First-principles data

crystal, case, theory, remark, result
hydroxyl-covered monoclinic ZrO2(001) bearing 7.5 μ-OH per nm², "etch step *Zr + *OH + HF(g) + NH3(g) → *Zr-F + H2O(g) + NH3(g) (HF turning OH into H2O, with NH3 as the proton's relay), simulation box with 1.07 nm² in-plane area", r2SCAN+rVV10, -, "shift in the out-of-plane dipole per cell relative to the pre-step surface (positive toward vacuum, after reaction and loss of any volatile product) -0.07 e Å"
silicon (100) surface in the 2×1 reconstruction with one hydrogen atom at each end of every dimer, "etch step (*Si)2(*SiH)SiF + HF(g) + H2O(g) → (*Si)(*SiH)SiF2 + *SiH + H2O(g) (HF breaking the Si-Si back bond, with H2O as the proton's relay; doped with As; As in place of a subsurface Si, two bonds from the site), simulation box with 1.18 nm² in-plane area", r2SCAN+rVV10, "a state is metallic, and so sensitive to the k-mesh; for very heavy doping, and the dopant's effect is uncertain by about 0.1 eV", "shift in the out-of-plane dipole per cell relative to the pre-step surface (positive toward vacuum, after reaction and loss of any volatile product) -0.06 e Å"
β-Si3N4(0001) with 6.0 F and 6.0 NH per nm², "etch step (*N)2SiF2 + CHF3(g) → (*N)SiF3 + *N(CHF2) (CHF3 breaking the Si-N back bond; once the site has reacted with 1 HF; the site also has a dative bond to *NH2), 1.50 nm² cell", r2SCAN+rVV10, -, "change in the slab's outward dipole per simulation cell on going from the unreacted surface to the saddle point 0.55 e Å; outward dipole moment of the cell with the products adsorbed, relative to the unreacted surface 0.00 e Å"
AlN(10-10) with coadsorbed NH2 (one on each surface Al) and H (one on each surface N), "etch step *Al + *NH + HCl(g) + H2O(g) → *Al-Cl + *NH-H + H2O(g) (HCl splitting its H-Cl bond over Al and NH, with H2O as the proton's relay), simulation box with 0.93 nm² in-plane area", r2SCAN+rVV10, -, "shift in the out-of-plane dipole per cell relative to the pre-step surface (positive toward vacuum, after reaction and loss of any volatile product) -0.30 e Å"
bare GaP(110), "etch step *PH2 + *PH → *P + PH3(g) (PH3 forming from PH2 and a neighbouring PH; once the site has reacted with 3 HCl), 1.25 nm² cell", r2SCAN+rVV10, the product's form varies between like surfaces, "shift in the out-of-plane dipole per cell relative to the pre-step surface (positive toward vacuum, after reaction and loss of any volatile product) -0.27 e Å"
otherwise clean GaN(11-20) surface, "reaction H2O(g) + Cl* → OH* + HCl(g) (exchange with a surface group; the molecule's H atom bonds to the surface group's Cl atom, and the rest of the molecule stays on the surface) at a surface Ga atom, with H bonded to a neighboring N, cell area 1.14 nm²", r2SCAN+rVV10, -, "shift in the cell's dipole toward the vacuum after the step and purge of any gaseous product, referenced to the pre-step surface 0.13 e Å"
bare GaSb(110), "etch step *Ga + *SbH2 + HCl(g) → *Ga-Cl + SbH3(g) (HCl turning SbH2 into SbH3; once the site has reacted with 2 HCl), 1.58 nm² cell", r2SCAN+rVV10, -, "shift in the out-of-plane dipole per cell relative to the pre-step surface (positive toward vacuum, after reaction and loss of any volatile product) -0.21 e Å"
dimerized Si0.5Ge0.5(100)-(2×1) with all dimer atoms singly capped by chlorine, "etch step (*Si)SiCl3 + *Ge-Cl → *Si-*Ge + SiCl4(g), where the two that stay were already bonded before the step (SiCl4 leaving, with a neighbour's Cl; once the site has reacted with 2 HCl), Si site with initial bond lengths Si–Cl 2.04, 2.04, 2.04 Å and Si–Si 2.38 Å, 2.38 Å bond cleaved, 1.22 nm² cell", r2SCAN+rVV10, includes the strain of a crowded layer; may include the relief of strain in an etched pit; one random arrangement of the alloy, "shift in the out-of-plane dipole per cell relative to the pre-step surface (positive toward vacuum, after reaction and loss of any volatile product) 0.01 e Å"
OH-covered a-HfO2 with 6.7 OH sites per nm², "reaction O-H* + TiCl4 → O-TiCl3* + HCl (first ligand exchange), simulation box cross-sectional area: 1.19 nm2", r2SCAN+rVV10, one patch of a glass that a learned potential made, "shift in the cell's dipole toward the vacuum after the step and purge of any gaseous product, referenced to the pre-step surface -0.42 e Å"
a-SiO2 with a free-OH surface coverage of 1.4 groups/nm², "etch step (*O)3Si(OH) + HF(g) + NH3(g) → (*O)2SiF(OH) + *OH + NH3(g) (HF breaking the Si-O back bond, with NH3 as the proton's relay), initial coordination shell of the reacting Si: 4 O at 1.62, 1.63, 1.65 and 1.66 Å, scissile bond 1.66 Å, supercell area 1.45 nm²", r2SCAN+rVV10, "one patch of a glass that a learned potential made; one site of one small amorphous model; the saddle covers only a later part of the step; the saddle may be that of another motion; the surface is metastable, as it has a lower form", change in the slab's outward dipole per simulation cell on going from the unreacted surface to the saddle point 0.42 e Å
clean InAs(110), "etch step *InCl + HCl(g) → *InCl-Cl + H (on 1 As), where Cl is shared with In (HCl splitting its H-Cl bond; once the site has reacted with 1 HCl), simulation box with 1.57 nm² in-plane area", r2SCAN+rVV10, -, "outward dipole moment of the cell with the products adsorbed, relative to the unreacted surface -0.12 e Å"
monolayer WSe2, "etch step ClF3(g) → ClF2 (near the surface, with no covalent bond to it) + F (on 1 Se), where the ClF2 is held as an anion (ClF3 breaking its Cl-F bond), simulation box with 1.51 nm² in-plane area", r2SCAN+rVV10, -, "change in the slab's outward dipole per simulation cell on going from the unreacted surface to the saddle point -0.47 e Å; outward dipole moment of the cell with the products adsorbed, relative to the unreacted surface -1.31 e Å"
F-terminated Ge(110) (one F per surface Ge atom), "etch step (*Ge)(*GeF)2GeF + H2O(g) → (*Ge)(*GeF)GeF(OH) + *GeHF (H2O breaking the Ge-Ge chain bond), simulation box with 1.36 nm² in-plane area", r2SCAN+rVV10, -, "outward dipole moment of the cell with the products adsorbed, relative to the unreacted surface 0.19 e Å"